## MoReSe4, 2D slab
DFT-PBEsol results
density of states within about 0.2 eV of the Fermi level: 0.432 states/eV per atom

## NiAl2 in Immm, No. 71, (001) in-plane biaxial strain of -1.6%
DFT-PBE results
density of states within about 0.2 eV of the Fermi level: 0.282 states/eV per atom
mean Fermi velocity: 7.498 10⁵ m/s
energy relative to the unstrained cell: 2.926 meV/atom
mean in-plane stress, positive in tension: -1.679 GPa

## Zr2HfCN2 in P3m1, No. 156, fixed Ti2HfCN2 cell
vdW-DF-cx results
density of states within about 0.2 eV of the Fermi level: 0.251 states/eV per atom

## RhO2 (rhodium dioxide), 2D slab, strained +2% along both in-plane axes
DFT-PBEsol results
density of states within about 0.2 eV of the Fermi level: 0.974 states/eV per atom
energy relative to the unstrained cell: 11.86 meV/atom
mean in-plane stress, positive in tension: 3.549 N/m